Calculated properties

Task: estimate the r²SCAN+rVV10 result for Ca2Zn2I [P6_3/mmc, no. 194].
Answer: ε_1 at 633 nm 0.85 and imaginary dielectric function ε_2(633 nm) 6.2

Task: estimate the DFT-r2SCAN result for Ca3Pd6PtB2 [R-3m].
Answer: ε_1 at 633 nm -4.8 and imaginary dielectric function ε_2(633 nm) 18

Q: What does DFT-r2SCAN give for Sc3HfZr2 [Pmmn]?
A: The ε_1 at 633 nm is -6.0 and the imaginary dielectric function ε_2(633 nm) is 16.

Q: What does DFT-r2SCAN give for BaLa4Al5 [P4/mmm, no. 123]?
A: The ε_1 at 633 nm is -3.7 and the imaginary dielectric function ε_2(633 nm) is 23.

Q: What does DFT-r2SCAN give for Hf2IrB2 [P4/mbm, no. 127]?
A: The ε_1 at 633 nm is 2.3 and the imaginary dielectric function ε_2(633 nm) is 18.

Task: estimate the DFT-r2SCAN result for La3Pt2Ga4 [C2/m, no. 12].
Answer: ε_1 at 633 nm -4.0 and imaginary dielectric function ε_2(633 nm) 16

Q: What does DFT-r2SCAN give for Ag6AlSn [P4/mmm]?
A: The ε_1 at 633 nm is -19 and the imaginary dielectric function ε_2(633 nm) is 7.1.

Task: estimate the r²SCAN+rVV10 result for Sr2RhN [P4/mmm, no. 123].
Answer: ε_1 at 633 nm 1.2 and imaginary dielectric function ε_2(633 nm) 7.0

Q: What does DFT-r2SCAN give for GdCoC [P4_2/mmc, no. 131]?
A: The ε_1 at 633 nm is 3.6 and the imaginary dielectric function ε_2(633 nm) is 18.

Q: What does DFT-r2SCAN give for YScNi2Zn [Imm2, no. 44]?
A: The ε_1 at 633 nm is -1.9 and the imaginary dielectric function ε_2(633 nm) is 18.

Q: What does r²SCAN+rVV10 give for K8BaSe6 [I-42m, no. 121]?
A: The ε_1 at 633 nm is 2.8 and the imaginary dielectric function ε_2(633 nm) is 0.08.

Task: estimate the DFT-r2SCAN result for IrCu2Zn2 [C2/c, no. 15].
Answer: ε_1 at 633 nm -8.1 and imaginary dielectric function ε_2(633 nm) 18

Task: estimate the DFT-r2SCAN result for La2In3Si2 [C2/m, no. 12].
Answer: ε_1 at 633 nm -5.6 and imaginary dielectric function ε_2(633 nm) 22

Task: estimate the DFT-r2SCAN result for Y6CuS4 [Cmcm, no. 63].
Answer: ε_1 at 633 nm -5.8 and imaginary dielectric function ε_2(633 nm) 8.2

Q: What does DFT-r2SCAN give for Hf2V3Ga [R-3m, no. 166]?
A: The ε_1 at 633 nm is -1.6 and the imaginary dielectric function ε_2(633 nm) is 21.

Task: estimate the DFT-r2SCAN result for Sc2ZrSi2 [P4/mbm].
Answer: ε_1 at 633 nm 3.2 and imaginary dielectric function ε_2(633 nm) 14